Calculations on VTaO$_{5}$ (space group P2$_{1}$/m, no. 11) (sheared by +1.2% between the [100] and [010] axes) with optB88-vdW (remark: doubtful: the cell may not be fully relaxed) yield an electron band mass of 1.61 m_0.